Ti2Si (P4/nmm) by HSE06 → mean density of states in a window of roughly ±0.2 eV centred on E_F 0.595 states/eV per atom
hafnium vanadium nitride (HfV3N4) (Pmm2) by rSCAN → mean density of states in a window of roughly ±0.2 eV centred on E_F 0.515 states/eV per atom
RhPt2 intermetallic (P-3m1) by WC → mean density of states in a window of roughly ±0.2 eV centred on E_F 1.833 states/eV per atom, average v_F 3.596 10⁵ m/s
HfS2SnTe2 (P3m1), +2% uniaxial deformation along [11-20] by r2SCAN+D3(BJ) → mean density of states in a window of roughly ±0.2 eV centred on E_F 0.170 states/eV per atom, E_strain 2.688 meV per atom, axial stress under uniaxial loading (tensile positive) 1.527 GPa
TiCoAgCu intermetallic (P4mm), pressure: 4 GPa by r2SCAN+rVV10 → mean density of states in a window of roughly ±0.2 eV centred on E_F 0.856 states/eV per atom, average v_F 2.353 10⁵ m/s
ErHBr2 (P63/mmc) by rVV10 → mean density of states in a window of roughly ±0.2 eV centred on E_F 1.446 states/eV per atom, DOS spin polarization near E_F -91.86 %, largest atomic spin magnetic moment 2.779 Bohr magnetons
SrIn5 intermetallic (P6/mmm), shear strain of +1.12% between the [11-20] and [0001] directions by HSE06 → mean density of states in a window of roughly ±0.2 eV centred on E_F 0.482 states/eV per atom, E_strain 0.209 meV per atom, shearing stress (τ) 0.207 GPa
PtCu3 (Pm-3m), +2% uniaxial strain along [110] by rMGGAC (remark: doubtful: the run may have ended in a false, metastable or unconverged electronic or spin state) → mean density of states in a window of roughly ±0.2 eV centred on E_F 0.430 states/eV per atom, average v_F 6.123 10⁵ m/s
TaVMoIr intermetallic (F-43m) by vdW-DF2 → mean density of states in a window of roughly ±0.2 eV centred on E_F 1.171 states/eV per atom, average v_F 2.532 10⁵ m/s
Ag2In intermetallic (Cmcm), (001) biaxial strain, ε = +0.75% by v2-sregTM → mean density of states in a window of roughly ±0.2 eV centred on E_F 0.273 states/eV per atom
barium antimonide (Ba2Sb) (I4/mmm), -1.5% [110] uniaxial strain, lateral dimensions fixed by rMGGAC (remark: doubtful) → mean density of states in a window of roughly ±0.2 eV centred on E_F 0.398 states/eV per atom
CCuNb2S2 (P3m1), (11-20) biaxial strain, ε = -0.5% by PBEsol → mean density of states in a window of roughly ±0.2 eV centred on E_F 0.276 states/eV per atom, E_strain 0.756 meV per atom, average in-plane stress (tensile positive) -1.703 GPa
C5NbSi2Ta2 (P3m1) by r2SCAN → mean density of states in a window of roughly ±0.2 eV centred on E_F 0.383 states/eV per atom
B19 VPt (Pmma) by PBEsol → mean density of states in a window of roughly ±0.2 eV centred on E_F 0.950 states/eV per atom, average v_F 3.303 10⁵ m/s, Drude ħω_p (rms average over x, y and z) 5.140 eV, orientation-averaged ρλ product 7.824 10⁻¹⁶ Ω m²
BaMgCu intermetallic (P4/nmm), using the BaMgAu cell parameters by optB86b-vdW → mean density of states in a window of roughly ±0.2 eV centred on E_F 0.810 states/eV per atom
Heusler Co2GeTi, (110) biaxial strain, ε = +2% by LDA → mean density of states in a window of roughly ±0.2 eV centred on E_F 0.910 states/eV per atom, average v_F 1.833 10⁵ m/s, DOS spin polarization near E_F -16.40 %, largest atomic spin magnetic moment 0.709 Bohr magnetons, E_strain 9.375 meV per atom, average in-plane stress (tensile positive) 6.143 GPa